Within RPBE ΔSCF on r2SCAN+rVV10 geometries, a surface Co atom (bonded to H and 9 Co; level with the adsorbate-free surface's top heavy atom; one of 3 alike) beside reacted HI (split into I (on Co) and H (on Co)) on bare Co(0001) surface (adsorption density 1.19 nm⁻²) (remark: its lab check passed, but had no case like this; other products may be lower; about the mean of a spin-split line) is found to have a Co 2p3/2 binding energy shift relative to the substrate peak of -0.13 eV.